We ran LAK on rhombohedral TiSiC2 (space group R3m) and found that its electron effective mass m* is 0.75 m0.
We ran r2SCAN meta-GGA on tetragonal BeLi2Cl4 (space group I-42m) and found that its electron effective mass m* is 0.49 m0.
We ran DFT (PBEsol) on monoclinic SrPdO3 (space group C2/m) (remark: doubtful) and found that its electron effective mass m* is 1.33 m0.
When rhombohedral Au8SF6 (space group R-3) is calculated with AK13 (remark: doubtful: the gap is so narrow that the bands may be inverted), the electron effective mass m* is 0.76 m0.
We ran DFT (PBEsol) on MgGa2Se2STe (space group P1) and found that its electron effective mass m* is 0.19 m0.
We ran WC on tetragonal SrMgS2 (space group P4/mmm) and found that its electron effective mass m* is 0.19 m0.
When orthorhombic InAl5As6 (space group C222) is calculated with HSE06 hybrid DFT (remark: doubtful), the electron effective mass m* is 0.32 m0.
We ran DFT (PBEsol) on rhombohedral BaB2GeO6 (space group R-3) and found that its electron effective mass m* is 1.32 m0.
When orthorhombic ScSbO4 (space group Cmmm) is calculated with LMBJ, the electron effective mass m* is 0.45 m0.
When Rb2CaMgAs2 (space group P-4m2) is calculated with DFT (PBEsol), the electron effective mass m* is 0.16 m0.
We ran r2SCAN meta-GGA on orthorhombic Mg2GeO4 (space group Imma) and found that its electron effective mass m* is 0.34 m0.
When triclinic HgAsAlSeTe3 (space group P1) is calculated with mBEEF, the electron effective mass m* is 0.39 m0.
When monoclinic Sr9P5N (space group Cm) is calculated with r2SCAN meta-GGA, the electron effective mass m* is 0.30 m0.
When Cu2ZnI4 (space group P-42m) is calculated with GFN1-xTB (tight binding), the electron effective mass m* is 0.25 m0.
When hexagonal RbBrF2 (space group P63/mmc) is calculated with HISS, the electron effective mass m* is 0.89 m0.
When YAl2B2N5 (space group Imm2) is calculated with DFT (PBEsol), the electron effective mass m* is 0.38 m0.